{"formula": "a-InGaZnO4", "case": "O atom (bonded to 1 In, 1 Ga and 1 Zn; 2.56 Å from the defect) at interstitial H (charge +1; as a hydroxyl; nearest metals Ga at 2.4 Å, Zn at 2.4 Å, Zn at 2.5 Å, Zn at 2.8 Å and Ga at 2.9 Å)", "xc": "LAK on r2SCAN geometries", "remark": "such values missed their lab check; a learned potential made the glass", "¹⁷O NMR quadrupolar coupling parameter C_Q [MHz]": -2.72}
{"formula": "amorphous multicomponent oxide with In, Ga and Zn cations in a mole ratio of 3:1:2", "case": "O atom (bonded to 3 In and 1 Zn; 3.06 Å from the defect) at an O vacancy holding one H (charge -1; as H on metal; the missing O was bonded to 2 In and 1 Ga; nearest metals In at 2.0 Å, In at 2.3 Å, Ga at 2.4 Å, Ga at 3.0 Å and Zn at 3.5 Å)", "xc": "LAK on r2SCAN geometries", "remark": "such values missed their lab check; a learned potential made the glass; metals trap two of the electrons, and in HSE06 such forms are almost never as stable as charge +1", "¹⁷O NMR quadrupolar coupling parameter C_Q [MHz]": -2.29}